When an O atom (bonded to 2 Ga and 1 Zn; 3.16 Å from the defect) at an O vacancy holding one H (charge +1; as H on metal; the missing O was bonded to 2 Ga and 1 Zn; nearest metals Ga at 1.8 Å, Zn at 2.0 Å, Ga at 3.1 Å, Ga at 3.5 Å and Zn at 3.6 Å) in amorphous Ga-Zn oxide (Ga:Zn = 1:1) is calculated with r2SCAN (remark: not checked against measurements; a learned potential made the glass; without the cell's charged background, about 0.2 eV higher per unit of positive charge; with the core hole its sign may differ), the initial-state O 1s core-level binding energy shift relative to the O average in the defect-free film is 0.18 eV and the O 1s binding energy shift in the initial-state approximation, relative to the same atom without the defect is -0.01 eV.